isolated Ru adatom on Ru(0001) with 0.25 ML N | r2SCAN+rVV10 (remark: not checked against measurements; functionals disagree on its spin; the slab's magnetism may be an artefact; the added element's arrangement is assumed) | surface migration energy by the hopping mechanism, easiest direction: 0.256 eV
a single F adatom on Cu(110) | DFT-PBEsol (remark: the same calculation in r2SCAN+rVV10 missed its lab check on barriers) | surface migration energy by the hopping mechanism, easiest direction: 0.387 eV
individual Mo atom on the (110) surface of Ta | r2SCAN+rVV10 (remark: this method missed its lab check on barriers) | surface migration energy by the hopping mechanism, easiest direction: 0.618 eV
individual Hf atom on the (0001) surface of Co | r2SCAN+rVV10 (remark: this method missed its lab check on barriers) | surface migration energy by the hopping mechanism, easiest direction: 0.162 eV
homoepitaxial Ti adatom on Ti(0001) under 1.5% biaxial compressive strain | DFT-PBEsol (remark: not checked against measurements) | surface migration energy by the hopping mechanism, easiest direction: 0.096 eV
isolated Rh adatom on Rh(111) with 0.25 ML of Ag substituted into the surface layer | r2SCAN+rVV10 (remark: not checked against measurements; functionals disagree on its spin; the slab's magnetism may be an artefact; the added element's arrangement is assumed) | surface migration energy by the hopping mechanism, easiest direction: 0.847 eV | energy barrier for the exchange mechanism with a surface atom: 1.337 eV
a single Cu adatom on one layer of pseudomorphic Ta on Mo(110) | r2SCAN+rVV10 (remark: not checked against measurements; the added element's arrangement is assumed) | surface migration energy by the hopping mechanism, easiest direction: 0.287 eV
Cu on graphene (one adsorbed atom) | DFT-PBEsol (remark: the same calculation in r2SCAN+rVV10 missed its lab check on barriers) | surface migration energy by the hopping mechanism, easiest direction: 0.013 eV
isolated Ni atom on pristine Pnma-NiSi(010) (b < a, c) | r2SCAN+rVV10 (remark: this method missed its lab check on barriers; the thin slab distorts; the surface is metastable, as it has a lower form) | surface migration energy by the hopping mechanism, easiest direction: 1.276 eV | adatom migration barrier for hopping in the second most favorable direction: 2.328 eV
lone Ga adatom on pristine Si(100) (asymmetric dimers, p(2×2) periodicity) | rev-vdW-DF2 (remark: the same calculation in r2SCAN+rVV10 missed its lab check on barriers; a lower route may have been missed) | surface migration energy by the hopping mechanism, easiest direction: 0.405 eV | adatom migration barrier for hopping in the second most favorable direction: 0.430 eV
single Ru adatom on monolayer MoS2 under 3% of biaxial tension | HSE06//r2SCAN+rVV10 (remark: the same calculation in r2SCAN+rVV10 missed its lab check on barriers; the program warned about an electronic state) | surface migration energy by the hopping mechanism, easiest direction: 0.773 eV
individual F atom on the (111) surface of Al | DFT-PBEsol (remark: the same calculation in r2SCAN+rVV10 missed its lab check on barriers) | surface migration energy by the hopping mechanism, easiest direction: 0.182 eV
a single Mo adatom on W(110) with Zn in a quarter of its top layer | RPBE (remark: not checked against measurements; the added element's arrangement is assumed) | surface migration energy by the hopping mechanism, easiest direction: 1.689 eV
a single Mo adatom on bare TiN(100) | r2SCAN+rVV10 (remark: this method missed its lab check on barriers; the program warned about an electronic state; functionals disagree on its spin) | surface migration energy by the hopping mechanism, easiest direction: 0.405 eV
individual Ag atom on the (100) surface of Pd | RPBE (remark: the same calculation in r2SCAN+rVV10 missed its lab check on barriers; the slab's magnetism may be an artefact) | surface migration energy by the hopping mechanism, easiest direction: 0.404 eV
Zn/m-ZrO2(-111) (single adatom, clean surface) | HSE06//r2SCAN+rVV10 (remark: the same calculation in r2SCAN+rVV10 missed its lab check on barriers) | surface migration energy by the hopping mechanism, easiest direction: 0.048 eV | adatom migration barrier for hopping in the second most favorable direction: 0.059 eV
Mo_1 on monolayer MoTe2 | DFT-PBEsol (remark: the same calculation in r2SCAN+rVV10 missed its lab check on barriers; the adatom is metastable, as it's lower once it enters or rearranges the surface; assumes that the spin changes freely along the path; functionals disagree on its spin) | surface migration energy by the hopping mechanism, easiest direction: 0.466 eV
single In adatom on clean InAs(110) | rev-vdW-DF2 (remark: the same calculation in r2SCAN+rVV10 missed its lab check on barriers) | surface migration energy by the hopping mechanism, easiest direction: 0.169 eV | adatom migration barrier for hopping in the second most favorable direction: 0.513 eV
individual W atom on the (111) surface of Ag | RPBE (remark: the same calculation in r2SCAN+rVV10 missed its lab check on barriers) | surface migration energy by the hopping mechanism, easiest direction: 0.026 eV
single Ag adatom on clean AlN(10-10) | DFT-PBEsol (remark: the same calculation in r2SCAN+rVV10 missed its lab check on barriers) | surface migration energy by the hopping mechanism, easiest direction: 0.212 eV | adatom migration barrier for hopping in the second most favorable direction: 0.572 eV